First-principles data

Calculations on iron indium carbide (Fe7InC2) (space group Fm-3m) with LAK yield a density of states within about 0.4 eV of the Fermi energy of 0.604 states/eV per atom, a spin polarization around the Fermi energy of -61.21 % and a maximum local spin moment of 3.226 Bohr magnetons. With DFT-LDA, we obtain for GeSiCSn (space group Pm) a density of states within about 0.4 eV of the Fermi energy of 0.156 states/eV per atom. With r²SCAN, we obtain for Mg2NiCu (space group Fm-3m) a density of states within about 0.4 eV of the Fermi energy of 0.429 states/eV per atom. With r²SCAN+SOC, we obtain for a neutral Ta_Ir center (next to 12 Ir) in TaIr7 intermetallic (space group Fm-3m) (supercell size: 32 atoms) a density of states within about 0.4 eV of the Fermi energy of 0.709 states/eV per atom. With r²SCAN, we obtain for Pd3Al intermetallic (space group I4/mcm) a density of states within about 0.4 eV of the Fermi energy of 0.519 states/eV per atom. Calculations on a neutral W_Nb center (site 3 of 3) in tantalum niobium tungsten carbide (TaNb3W2C3) (space group P3m1) (supercell size: 36 atoms) with BLYP yield a density of states within about 0.4 eV of the Fermi energy of 0.399 states/eV per atom. Calculations on a neutral Vac_Se center (site 4 of 4) in titanium tin platinum selenide (TiSnPt2Se8) (space group C2/m) (supercell size: 24 atoms) with r²SCAN+rVV10 yield a density of states within about 0.4 eV of the Fermi energy of 0.229 states/eV per atom. Calculations on a neutral In vacancy (site 4 of 6) in In6P2As3Sb (space group P3m1) (36-atom cell) with r²SCAN yield a density of states within about 0.4 eV of the Fermi energy of 0.344 states/eV per atom. Calculations on a neutral Al vacancy in Sc2Co3Al (space group R-3m) (24-atom cell) with GGA-PBEsol yield a density of states within about 0.4 eV of the Fermi energy of 1.131 states/eV per atom, a spin polarization around the Fermi energy of -33.30 %, a net μ_spin per cell of 5.007 Bohr magnetons and a maximum local spin moment of 0.707 Bohr magnetons. Calculations on MgRh2In intermetallic (space group P4/mmm) with r²SCAN+SOC yield a density of states within about 0.4 eV of the Fermi energy of 0.338 states/eV per atom. Calculations on TiMo3Te8 (space group Pmm2) with DFT-LDA yield a density of states within about 0.4 eV of the Fermi energy of 0.468 states/eV per atom. With GGA-PBEsol, we obtain for a neutral B_i center in Sr2AuIn7 intermetallic (space group P4mm) (supercell size: 30 atoms) a density of states within about 0.4 eV of the Fermi energy of 0.330 states/eV per atom. Calculations on Mn8Ge (space group I4/mmm) with r²SCAN+rVV10 yield a density of states within about 0.4 eV of the Fermi energy of 1.097 states/eV per atom. Calculations on Zr3Ti3Ge2Si (space group P31m) with GGA-PBEsol yield a density of states within about 0.4 eV of the Fermi energy of 0.733 states/eV per atom. With HSE, we obtain for a neutral Vac_Al center (next to 4 Co and 4 Ni) in Co2PtNi2Al5 intermetallic (space group P4mm) (supercell size: 40 atoms) a density of states within about 0.4 eV of the Fermi energy of 0.255 states/eV per atom. Calculations on a neutral Ni interstitial in Co5NiSe8 (space group I-4m2) (28-atom cell) with TASK yield a density of states within about 0.4 eV of the Fermi energy of 0.548 states/eV per atom. With r²SCAN, we obtain for a Mg_Ti center in TiGa6 intermetallic (space group P6_3/mmc) (1 out of 6) a density of states within about 0.4 eV of the Fermi energy of 0.341 states/eV per atom. Calculations on a neutral Au_i center in Sr8Pd5Au intermetallic (space group I-4) (supercell size: 28 atoms) with r²SCAN+D3(BJ)-ATM yield a density of states within about 0.4 eV of the Fermi energy of 0.443 states/eV per atom. Calculations on NbMn intermetallic (space group Pm-3m) with BLYP yield a density of states within about 0.4 eV of the Fermi energy of 0.536 states/eV per atom. Calculations on ordered BaIn2.5Ga1.5 (space group P-4m2) with WC yield a density of states within about 0.4 eV of the Fermi energy of 0.305 states/eV per atom. Calculations on a Sn_In center in InTi2N MAX phase (1 out of 8) with r²SCAN+SOC yield a density of states within about 0.4 eV of the Fermi energy of 0.518 states/eV per atom. With GGA-PBEsol, we obtain for a neutral Li_Ru center in lithium strontium ruthenium oxide (LiSr2RuO6) (space group Fm-3m) (supercell size: 40 atoms) a density of states within about 0.4 eV of the Fermi energy of 0.628 states/eV per atom. With r²SCAN+SOC, we obtain for an Au_Cu center in copper tin telluride (Cu2SnTe3) (space group Cm) (1 out of 10) a density of states within about 0.4 eV of the Fermi energy of 0.179 states/eV per atom. Calculations on ordered GaAs0.375Sb0.625 (space group Pm) with GGA-PBEsol yield a density of states within about 0.4 eV of the Fermi energy of 0.051 states/eV per atom. Calculations on a Ga_In center in Mg2TiRh4In intermetallic (space group P4/mmm) (1 out of 4) with HSE yield a density of states within about 0.4 eV of the Fermi energy of 0.205 states/eV per atom. Calculations on a neutral Pd_i center in Ba2SrPd9 intermetallic (space group C2/m) (supercell size: 36 atoms) with r²SCAN+SOC (remark: doubtful: the average over energy may be far from the value at the Fermi level itself, and can even change the other way) yield a density of states within about 0.4 eV of the Fermi energy of 0.655 states/eV per atom. With r²SCAN, we obtain for Zn4Ir2Ru2ScMg3 (space group Cm) a density of states within about 0.4 eV of the Fermi energy of 0.488 states/eV per atom and a Mg2RuIrZn2–Sc2RuIrZn2 mixing energy (Amm2 endmembers as reference) of -19.27 meV per atom. Calculations on a neutral Cu vacancy in CuCr2O4 (space group Fd-3m) (28-atom cell) with r²SCAN yield a density of states within about 0.4 eV of the Fermi energy of 0.514 states/eV per atom, a spin polarization around the Fermi energy of 99.93 %, a net μ_spin per cell of 19 Bohr magnetons and a maximum local spin moment of 2.350 Bohr magnetons. Calculations on a neutral Vac_Fe center (site 1 of 3) in ScFe12 intermetallic (space group Immm) (supercell size: 26 atoms) with GGA-PBEsol (remark: doubtful: it relaxed to a cell whose proportions differ from the given one's by over 8%) yield a density of states within about 0.4 eV of the Fermi energy of 1.362 states/eV per atom, a spin polarization around the Fermi energy of 14.76 %, a net μ_spin per cell of 39.61 Bohr magnetons and a maximum local spin moment of 2.304 Bohr magnetons. With GGA-PBEsol, we obtain for Fe substituting for Co in CsCoCl3 (space group P63/mmc) (1 in 6) a density of states within about 0.4 eV of the Fermi energy of 0.650 states/eV per atom, a spin polarization around the Fermi energy of -86.75 %, a net μ_spin per cell of 19 Bohr magnetons and a maximum local spin moment of 3.611 Bohr magnetons. With vdW-DF3-opt2, we obtain for a neutral Ni_i center in Ni2AuSn4 intermetallic (space group R-3m) (supercell size: 28 atoms) a density of states within about 0.4 eV of the Fermi energy of 0.387 states/eV per atom. With GGA-PBEsol, we obtain for a neutral C vacancy (site 1 of 2) in MoCrC2 (space group P-3m1) (32-atom cell) a density of states within about 0.4 eV of the Fermi energy of 0.513 states/eV per atom.